First-principles data

compound, system, method, remark, shortest nonbonded distance from adsorbate C to surface Ti [Å]
"aniline adsorbed on TiN(111), with a full layer of F in the places of the next N", molecularly adsorbed at 1.08 per nm², r2SCAN+rVV10, an idealized termination, 3.96